Simulation summary

## MgTaNiIr in F-43m, 193Ir Mössbauer spectrum
r2SCAN results
chemical isomer shift of Ir relative to iridium metal: 1.81 mm/s

## EuIr2Ge2 in I4/mmm, 193Ir Mössbauer spectrum
r2SCAN results
chemical isomer shift of Ir relative to iridium metal: -0.69 mm/s

## intermetallic Mg4Ir2Au in I4/mmm, 193Ir Mössbauer resonance
r2SCAN results
chemical isomer shift of Ir relative to iridium metal: -0.11 mm/s

## CaScIr in P4/nmm, 193Ir Mössbauer spectrum
r2SCAN results
chemical isomer shift of Ir relative to iridium metal: 2.64 mm/s

## intermetallic LaTaIr in P4/nmm, 193Ir Mössbauer resonance
r2SCAN results
chemical isomer shift of Ir relative to iridium metal: 2.55 mm/s

## Sc4Ir2Pd in R-3m, 193Ir Mössbauer spectrum
r2SCAN results
chemical isomer shift of Ir relative to iridium metal: 2.44 mm/s

## magnesium iridium silicide Mg3Ir2Si3 in Pnma, 193Ir Mössbauer resonance
r2SCAN results
chemical isomer shift of Ir relative to iridium metal: 1.23 mm/s

## intermetallic RuIrCu in P4/nmm, 193Ir Mössbauer resonance
r2SCAN results
chemical isomer shift of Ir relative to iridium metal: 0.57 mm/s

## La8IrSe4S3 in R-3m, 193Ir Mössbauer resonance
r²SCAN+rVV10 results
chemical isomer shift of Ir relative to iridium metal: 3.66 mm/s

## IrPSeS3 in C2/m, 193Ir Mössbauer resonance
r²SCAN+rVV10 results
chemical isomer shift of Ir relative to iridium metal: -0.85 mm/s

## intermetallic Sc2Ir2Ga in Immm, 193Ir Mössbauer resonance
r2SCAN results
chemical isomer shift of Ir relative to iridium metal: 1.32 mm/s

## intermetallic Hf4IrPd3 in Pm, 193Ir Mössbauer resonance
r2SCAN results
chemical isomer shift of Ir relative to iridium metal: 2.24 mm/s

## barium platinum iridium oxide Ba2Pt3IrO12 in C2/m, 193Ir Mössbauer resonance
r2SCAN results
chemical isomer shift of Ir relative to iridium metal: 0.70 mm/s

## potassium rhodium iridium selenide K4Rh3IrSe8 in R-3m, 193Ir Mössbauer resonance
r2SCAN results
chemical isomer shift of Ir relative to iridium metal: -1.05 mm/s

## Sc6IrAg5 in Cmmm, 193Ir Mössbauer spectrum
r2SCAN results
chemical isomer shift of Ir relative to iridium metal: 2.04 mm/s

## bismuth zirconium iridium oxide BiZrIrO6 in P-31c, 193Ir Mössbauer resonance
r2SCAN results
chemical isomer shift of Ir relative to iridium metal: -0.35 mm/s

## MgTiIrPt in F-43m, 193Ir Mössbauer spectrum
r2SCAN results
chemical isomer shift of Ir relative to iridium metal: 0.96 mm/s
electric quadrupole splitting at the iridium nucleus: 0.00 mm/s

## IrPTe in Pbca, 193Ir Mössbauer spectrum
r2SCAN results
chemical isomer shift of Ir relative to iridium metal: -0.11 mm/s

## intermetallic Mg2Ir2AgZn5 in P4/mbm, 193Ir Mössbauer resonance
r2SCAN results
chemical isomer shift of Ir relative to iridium metal: 0.12 mm/s

## strontium calcium iridium oxide Sr2Ca2IrO6 in C2, 193Ir Mössbauer resonance
r2SCAN results
chemical isomer shift of Ir relative to iridium metal: -0.81 mm/s

## BaMg2Ir2 in I4/mmm, 193Ir Mössbauer spectrum
r2SCAN results
chemical isomer shift of Ir relative to iridium metal: 1.98 mm/s

## intermetallic Mg3TiIr2 in Fd-3m, 193Ir Mössbauer resonance
r2SCAN results
chemical isomer shift of Ir relative to iridium metal: 1.00 mm/s

## potassium strontium iridium oxide KSr3IrO6 in R-3c, 193Ir Mössbauer resonance
r2SCAN results
chemical isomer shift of Ir relative to iridium metal: -0.05 mm/s

## yttrium iridium silicide Y2IrSi2 in P4/mbm, 193Ir Mössbauer resonance
r2SCAN results
chemical isomer shift of Ir relative to iridium metal: -0.05 mm/s